Calculated properties

We ran HSE06 on RbSnInBr6 (P312) and found that its heat of formation is -1.18 eV atom⁻¹.
We ran rVV10 on In2BNP2 (Cm) (on the lattice of Ga2BNP2) and found that its N(E) within ~0.2 eV of EF is 0.053 states/eV per atom.
When SnCdTeO6 (P312) is calculated with SevenNet-l3i5 (machine-learned potential), the lowest optical-branch frequency at the BZ center (negative for an imaginary mode) is 99.08 cm^-1.
We ran PBEsol on Sc7GaN8 (Cmmm) and found that its atomic volume is 11.0 Å³/atom.
When Ag4Ca2Ba2As3P (Cm) is calculated with HISS+SOC, the calculated band gap Eg is 0.73 eV.
We ran PET-OMat-S+D3(BJ) (machine-learned potential) on ferroelectric lithium niobate (-0.5% biaxial strain in the (0001) plane) and found that its direction-averaged lattice contribution to the thermal conductivity at 300 K is 4.954 W/(m·K), its κph(300 K) perpendicular to the c axis is 4.537 W/(m·K), its c-axis lattice thermal conductivity at 300 K is 5.787 W/(m·K) and its lattice thermal conductivity (κxx + κyy + κzz)/3 at 300 K with one isotope per element is 4.965 W/(m·K). As measured, unstrained LiNbO3 (R3c) has a thermal conductivity of 4.6 W/(m K), a thermal conductivity of 4.5 W/(m K) (single crystal, in the basal plane, 300 K) and a thermal conductivity of 4.4 W/(m K) (single crystal, along c, 300 K).
We ran PBEsol on GaYRb2Br6 (R-3) (remark: without LO-TO splitting) and found that its highest Γ-point phonon frequency is 182 cm^-1.
When strontium scandate (P21/m) is calculated with PBEsol (remark: doubtful), the mh* (harmonic average over directions) is 1.040 m_0.
When Cd2MgSeTe2 (Cm) (at 4 GPa) is calculated with GW (G0W0@r2SCAN), the calculated smallest valence-to-conduction band gap at the same k-point is 2.468 eV.
We ran r2SCAN on AgNaS (F-43m) and found that its conduction-band effective mass is 0.13 m_0.
We ran HSE06+BSE on zinc-blende GaN (F-43m) (-0.8% biaxial strain in the (001) plane) and found that its index of refraction at 589 nm (excitons included) is 2.531. Experimentally, unstrained GaN (zinc blende, F-43m) has a refractive index of 2.3 (infrared).
When Rb4SSe (P4/mmm) is calculated with PBEsol, the static dielectric constant is 6.2.
We ran PBEsol+SOC on InNi3 (P63/mmc) and found that its magnetization M is 0.12 μB/atom.
We ran PBEsol on MgCuGa (I4mm) (on the lattice of MgPdGa) and found that its N(E) within ~0.2 eV of EF is 0.345 states/eV per atom, its mean magnitude of the group velocity on the Fermi surface is 9.343 10⁵ m/s, its ħω_p (directional average) is 8.132 eV, its ωp (basal plane) is 8.684 eV, its unscreened plasma frequency along c is 6.895 eV and its directionally averaged resistivity–mean free path product is 8.580 10⁻¹⁶ Ω m².
We ran HISS on Bi2Li2RbK3 (Pm) and found that its mh* (harmonic average over directions) is 1.523 m_0, its VRH shear modulus G is 7.73 GPa, its aggregate Young's modulus Y (VRH) is 19.49 GPa, its largest normal-mode wavenumber at the simulation cell's Brillouin-zone center is 427.6 cm^-1, its enthalpy of mixing ΔH_mix from the Cmcm end members Rb2LiBi and K2LiBi is 2.231 meV atom⁻¹ and its Poisson's ratio (Voigt–Reuss–Hill average) is 0.260.
We ran r2SCAN on Pb2BaF6 (Immm) (at 7.5 GPa) and found that its calculated band gap Eg is 4.81 eV.
We ran r2SCAN on MgZnSn (P63/mmc) (remark: doubtful) and found that its N(E) within ~0.2 eV of EF is 0.299 states/eV per atom.
We ran PBEsol on Zr2Co2Ag (Immm) (remark: without LO-TO splitting) and found that its highest Γ-point phonon frequency is 280 cm^-1.
We ran PET-MAD-S 1.6+D3(BJ) (machine-learned potential) on rubidium hexafluorotantalate (Fm-3m) and found that its B0 is 16 GPa.
When Au2CdSiSe2Te2 (Fmm2) is calculated with HSE06, the atomic volume is 28.0 Å³/atom.
When AlB2-type calcium disilicide (at 5 GPa) is calculated with LDA, the lowest optical-branch frequency at the BZ center (negative for an imaginary mode) is -42.69 cm^-1.
We ran PBEsol on palladium monosilicide (P213) and found that its N(E) within ~0.2 eV of EF is 0.345 states/eV per atom.
When Nb4SeS3 (P-6m2) is calculated with PBEsol, the N(E) within ~0.4 eV of EF is 0.566 states/eV per atom, the VRH shear modulus G is 99.82 GPa, the aggregate Young's modulus Y (VRH) is 253.5 GPa, the elastic constant C11 is 276.6 GPa, the elastic constant C12 is 117.4 GPa and the elastic constant C13 is 128.7 GPa.
We ran HSE06 on In2Te (C2/m) (-1.5% biaxial strain in the (001) plane) and found that its atomic volume is 30.2 Å³/atom.
When Ni2TiLa (Amm2) (on the lattice of LaScNi2) is calculated with optB86b-vdW (remark: doubtful: the average over energy may be far from the value at the Fermi level itself, and can even change the other way), the N(E) within ~0.2 eV of EF is 1.136 states/eV per atom.
When La2InN (P63/mmc) is calculated with vdW-DF2, the N(E) within ~0.2 eV of EF is 1.183 states/eV per atom.
When MnPSe (Pmn21) is calculated with MACE-MPA-0 (machine-learned potential) (remark: doubtful: it relaxed to a cell whose proportions differ from the given one's by over 8%), the B0 is 72 GPa.
We ran vdW-DF-cx on Sc4Te3SeS3 (C2) and found that its heat of formation is -1.63 eV atom⁻¹.
When Cu8Mn (I4/mmm) is calculated with MACE-MPA-0 (machine-learned potential) (remark: not the ground state), the atomic volume is 12.3 Å³/atom.
When In4Al2PAs5 (P3m1) is calculated with r2SCAN, the mh* (harmonic average over directions) is 0.175 m_0.
When Cs3RbS2 (P-4m2) is calculated with PET-OMat-S (machine-learned potential), the B0 is 14 GPa.
We ran HSE12 on Cu3AgO2 (P2) (on the lattice of InCu3O2) and found that its calculated smallest valence-to-conduction band gap at the same k-point is 1.973 eV.